We ran HISS on missing O atom with 2 H atoms added, near the boundary of monoclinic HfO<sub>2</sub>(001) on amorphous SiO<sub>2</sub> (5.9 Å into the monoclinic HfO2 from interface 1) (remark: one site in one model; a metastable level in HSE06; an unsure charge correction; its depth differs with its charge; the same calculation in HSE06 missed its lab check) and found that its (-3/-4) charge transition level above the VBM of monoclinic HfO<sub>2</sub> is 6.38 eV.